DFT results

Formula; Symmetry; Functional; Lattice thermal conductivity along a at 300 K by the Boltzmann equation in r2SCAN [W/(m K)]; Lattice thermal conductivity along b at 300 K by the Boltzmann equation in r2SCAN [W/(m K)]; Lattice thermal conductivity along c at 300 K by the Boltzmann equation in r2SCAN [W/(m K)]; Free path beyond which half of the heat is carried at 300 K by the Boltzmann equation in r2SCAN [nm]; Mean lattice thermal conductivity with one isotope of each element at 300 K by the Boltzmann equation in r2SCAN [W/(m K)]; Share of the heat-carrying phonons' scattering that is by four-phonon collisions at 300 K by the Boltzmann equation in r2SCAN [%]
GaCuSeS; #24; r²SCAN; 6.92; 7.27; 7.16; 175.0; 7.17; 12.7
InRbCsSb₂; #62; r2SCAN+rVV10; 0.41; 0.36; 0.28; 14.9; 0.35; 11.0
W4Mo3Te6S8; R3; r2SCAN+rVV10; 23.57; 23.57; 2.36; 186.5; 16.95; 1.7